First-principles data

crystal & symmetry & functional & result \\
\hline
BaTe$_{2}$F$_{10}$ & C2/c & r2SCAN+rVV10 & G 16.2 GPa; Young's modulus 42.0 GPa; Poisson's ratio 0.30; calculated density 5.05 g/cc; bulk modulus under hydrostatic loading 34.1 GPa; universal anisotropic index 1.2 \\
Ti$_{6}$MnAs$_{2}$ & P$\bar{6}$2m & r2SCAN & Im ε$_{inter}$ at ħω = 0.5 eV 66; Im ε$_{inter}$ at ħω = 0.75 eV 53; Im ε$_{inter}$ at ħω = 1 eV 38; Im ε$_{inter}$ at ħω = 1.25 eV 37; Im ε$_{inter}$ at ħω = 1.5 eV 34; Im ε$_{inter}$ at ħω = 2 eV 21 \\